{"compound": "Be2CdZnTe2Se2", "space_group": "Cm", "method": "HSE06", "calculated band gap [eV]": 2.33}